Calculated properties

HSE predicts that Sc4Zr2In2ON in I4/mmm has a density of states within about 0.4 eV of the Fermi level of 0.527 states/eV per atom, a shear modulus (Hill average) of 63.03 GPa, a Young's modulus (Hill average) of 160.9 GPa, a highest zone-centre vibration of the computed cell of 522.5 cm⁻¹, an energy of mixing from Sc2ZrInO and Sc2ZrInN in the P4/mmm structure of -0.147 meV/atom and a Poisson's ratio (Hill average) of 0.277.
GGA-PBEsol gives Ti3MoSi2 in P-3m1 a resistivity times mean free path, ρλ (in the basal plane) of 14.41 10⁻¹⁶ Ω m², a resistivity times mean free path, ρλ (along c) of 10.52 10⁻¹⁶ Ω m², a Poisson's ratio (Hill average) of 0.362, a longitudinal speed of sound in a polycrystal of 6.587 km/s, a transverse speed of sound in a polycrystal of 3.065 km/s and an elastic Debye temperature of 421.7 K.
GGA-PBEsol predicts that Pb4SSeTe2 in R3m has a volume of 32.6 Å³/atom.
HSE06+BSE gives NaRa2O6Br in Fm-3m a binding energy of the lowest direct exciton of 1.126 eV.